Calculated properties

PdN2F3 in C2/m by r2SCAN+rVV10 → elastic constant (C11) 22.8 GPa, elastic constant (C12) 14.0 GPa, elastic constant (C13) 11.2 GPa, elastic constant (C22) 133 GPa, elastic constant (C23) 13.7 GPa, elastic constant (C33) 26.0 GPa
CaY₂Zn₂ in No. 63 by r2SCAN → nearest neighbours (Y–Zn) 2.99 Å, nearest neighbours (Ca–Zn) 3.18 Å
Mg₃Sc₂ in No. 166 by r2SCAN → net magnetic moment 0.2 μB per atom
La₃Ni₂Pt₁₃ in No. 191 by r2SCAN → volume 18 Å³ per atom